Computed values

| Compound | Space group | System | Theory | Remark | Length of the most stretched Ru–Ru bond at 9% tensile strain [Å] | Length of the most stretched Ru–Ru bond at 12% tensile strain [Å] | Length of the most stretched Ru–Ru bond at 15% tensile strain [Å] | Length of the most stretched Ru–Ru bond at 18% tensile strain [Å] | Length of the most stretched Ru–Ru bond at 21% tensile strain [Å] | Length of the most stretched Ru–Ru bond at 24% tensile strain [Å] |
|---|---|---|---|---|---|---|---|---|---|---|
| Ru (ruthenium) | P6<sub>3</sub>/mmc, no. 194 | strained along the (0001) plane normal, no lateral cell relaxation | r²SCAN | past the first instability in r2SCAN | 2.798 | 2.851 | 2.905 | 2.959 | 3.013 | 3.068 |